r2SCAN run on Ni4Li3Ge2 (space group P-3m1, trigonal) finished: cell volume per atom = 11.4 Å³ per atom